Calculations on NaPrRuH<sub>6</sub> (P4<sub>2</sub>/mmc, No. 131) with HSE06 yield a net magnetic moment of 0.2 μB/atom.
With r2SCAN+rVV10, we obtain for Ba2MnGa2O6 (R-3m) a net magnetic moment of 0.3 μB/atom.